Simulation summary

1. WF6 adsorbed on Ge(111), with one H on each top Ge atom, coverage 0.80 per nm², intact: RPBE-D3//r2SCAN+rVV10 (remark: not checked against measurements; the gap nearly closes, so it's sensitive to the cell and method) adsorption energy (negative if bound) -0.31 eV
2. SiHCl₃ on hydroxyl-covered β-Ga₂O₃(010), terminal OH density 5.8 nm⁻², bridging OH density 5.8 nm⁻², not dissociated, surface concentration 0.73E14 cm-2: HSE06-D3//r2SCAN+rVV10 (remark: not checked against measurements; at best metastable, as a reacted form is lower in r2SCAN+rVV10; a bond of the surface opens) adsorption energy (negative if bound) -1.59 eV
3. Al(C₂H₅)₃_ad on the CoAl(110) facet terminated by both Al and Co and already bearing C₂H₅ at a surface density of 4.4 nm⁻², simulation cell of 0.91 nm² in the surface plane: optB88-vdW//rev-vdW-DF2 (remark: the same calculation in rev-vdW-DF2 missed its lab check on clean surfaces; an adsorbed state may be short-lived; it may split as it lands) adsorption energy (negative if bound) -0.95 eV
4. Mo(CO)₆/In₀.₅Ga₀.₅As(110) adsorption system with a bare substrate, not dissociated, surface concentration 0.69E14 cm-2: r2SCAN+rVV10 (remark: this method missed its lab check; the alloy is an ordered stand-in) adsorption energy (negative if bound) -0.58 eV
5. SiCl3F adsorbed on Ni/Si-terminated NiSi(010) (axes b < a < c): RPBE//rev-vdW-DF2 (remark: the same calculation in rev-vdW-DF2 missed its lab check) adsorption energy (negative if bound) 0.26 eV, formation energy (against HF(g), SiH4(g), HCl(g) and H2(g)) -2.95 eV
6. SiH3(NMe2) adsorbed on bare amorphous HfO2, not dissociated, surface concentration 0.84E14 cm-2: HSE06-D3//r2SCAN+rVV10 (remark: not checked against measurements; one small patch, and a learned potential made the glass) adsorption energy (negative if bound) -2.25 eV
7. SiI₃OCH(CH₃)₂/Ti₅Si₃(0001) with mixed Si/Ti termination: optB88-vdW//rev-vdW-DF2 (remark: the same calculation in rev-vdW-DF2 missed its lab check; the program warned about an electronic state; an adsorbate has partly split) adsorption energy (negative if bound) -3.38 eV, formation energy (against CH4(g), H2O(g), SiH4(g), HI(g) and H2(g)) -4.35 eV
8. Rh(acac)(cod) adsorbed on Rh(211) precovered with 11.2 B per nm², 1.78 nm² cell, acac: acetylacetonate, cod: 1,5-cyclooctadiene: optB88-vdW//rev-vdW-DF2 (remark: the same calculation in rev-vdW-DF2 missed its lab check on clean surfaces; the surface itself rearranges) adsorption energy (negative if bound) -3.11 eV
9. MoCl₅* on Mo₃Si(110) (Si-terminated) with 14.8 H per nm² pre-adsorbed, simulation cell of 1.35 nm² in the surface plane: rev-vdW-DF2 (remark: this method missed its lab check on clean surfaces; the layer rearranges into a higher form than its reference, and a lower one may exist) adsorption energy (negative if bound) -3.21 eV
10. Al(N(CH3)2)3 adsorbed on Al/Sc-terminated Al3Sc(111) precovered with 2.0 Me-amd per nm², 2.03 nm² cell, Me-amd: N,N'-dimethylacetamidinate: rev-vdW-DF2 (remark: this method missed its lab check on clean surfaces) adsorption energy (negative if bound) -1.56 eV, change in adsorption energy from the clean surface (positive if weaker) 0.47 eV
11. AlF₃/RuAl(110) with mixed Al/Ru termination: r2SCAN+rVV10//rev-vdW-DF2 (remark: the same calculation in rev-vdW-DF2 missed its lab check; the slab's lower magnetic state isn't used) adsorption energy (negative if bound) -1.95 eV, formation energy (against Al(s), HF(g) and H2(g)) -5.74 eV
12. GaMe3 adsorbed on GaN(10-10), with one OH on each top Ga and one H on each top N, not dissociated, surface concentration 1.01E14 cm-2: RPBE-D3//r2SCAN+rVV10 (remark: not checked against measurements) adsorption energy (negative if bound) -0.75 eV
13. MgCp2 adsorbed on hydroxylated bixbyite In2O3(111), with 3.4 bridging OH per nm², not dissociated, surface concentration 0.56E14 cm-2: r2SCAN+rVV10 (remark: not checked against measurements; partly dissociated, with a bond stretched by over 18%; a bond of the surface opens) adsorption energy (negative if bound) -1.47 eV
14. atomic I adsorbed on Si-terminated C54-TiSi2(111) precovered with 3.9 (Cp) per nm², simulation cell of 1.82 nm² in the surface plane: rev-vdW-DF2 (remark: this method missed its lab check on clean surfaces; the surface itself rearranges; the layer has a lower arrangement that the search missed) adsorption energy (negative if bound) -2.14 eV
15. Al(NMe2)3 adsorbed on Si(111), with one H on each top Si atom, not dissociated, surface concentration 0.87E14 cm-2: r2SCAN+rVV10 (remark: not checked against measurements; counts from the monomer, though the vapour can be largely dimers) adsorption energy (negative if bound) -0.61 eV
16. SiHMe3 adsorbed on bare Ni(111), not dissociated, surface concentration 1.20E14 cm-2: rev-vdW-DF2 (remark: the same calculation in r2SCAN+rVV10 missed its lab check; at best metastable, as a reacted form is lower in r2SCAN+rVV10) adsorption energy (negative if bound) -0.41 eV
17. pyridine adsorbed on chlorinated α-Al2O3(0001), with 5.1 terminal Cl and 5.1 bridging OH per nm², not dissociated, surface concentration 0.73E14 cm-2: ωB97M-V//r2SCAN+rVV10 (remark: not checked against measurements; at best metastable, as a reacted form is lower in r2SCAN+rVV10) adsorption energy (negative if bound) -1.14 eV
18. Si2H6 adsorbed on Co/Si-terminated CoSi(100) precovered with 2.6 acac per nm², 1.56 nm² cell, acac: acetylacetonate: rev-vdW-DF2 (remark: this method missed its lab check on clean surfaces; the surface itself rearranges; the layer rearranges into a higher form than its reference, and a lower one may exist; it may split as it lands) adsorption energy (negative if bound) -0.60 eV
19. IrCl(CO)₃* on Al/Ir-terminated IrAl(110) precovered with 5.9 Cl*/nm², simulation cell of 1.02 nm² in the surface plane: optB88-vdW//rev-vdW-DF2 (remark: the same calculation in rev-vdW-DF2 missed its lab check on clean surfaces; the layer rearranges into a higher form than its reference, and a lower one may exist; an adsorbed state may be short-lived) adsorption energy (negative if bound) -2.17 eV
20. NiCl₂ adsorbed on (110)-oriented, Al/Ni-terminated NiAl after predeposition of 12.8 Al atoms per nm², simulation cell of 0.94 nm² in the surface plane: r2SCAN+rVV10//rev-vdW-DF2 (remark: the same calculation in rev-vdW-DF2 missed its lab check on clean surfaces; it may split as it lands) adsorption energy (negative if bound) -4.34 eV, change in adsorption energy from the clean surface (positive if weaker) -1.58 eV
21. Ir(100) with adsorbed CH₂CHCCH: r2SCAN+rVV10//rev-vdW-DF2 (remark: the same calculation in rev-vdW-DF2 missed its lab check) adsorption energy (negative if bound) -5.01 eV, formation energy (against CH4(g) and H2(g)) 2.62 eV
22. AlCl adsorbed on Al/Rh-terminated RhAl(110) precovered with 7.9 P per nm², 1.01 nm² cell: optB88-vdW//rev-vdW-DF2 (remark: the same calculation in rev-vdW-DF2 missed its lab check on clean surfaces; the surface itself rearranges; the layer rearranges into a lower form than its reference; the search may have missed a lower arrangement of the layer) adsorption energy (negative if bound) -2.13 eV, change in adsorption energy from the clean surface (positive if weaker) 0.83 eV
23. MoCl₄ adsorbed on the Mo(110) surface precovered with 14.3 × 10^14 Al atoms/cm², simulation cell of 1.12 nm² in the surface plane: rev-vdW-DF2 (remark: this method missed its lab check on clean surfaces; it may split as it lands) adsorption energy (negative if bound) -3.60 eV
24. SiHMe3 adsorbed on bare hexagonal La2O3(0001), not dissociated, surface concentration 0.83E14 cm-2: ωB97M-V//r2SCAN+rVV10 (remark: not checked against measurements; at best metastable, as a reacted form is lower in r2SCAN+rVV10) adsorption energy (negative if bound) -0.55 eV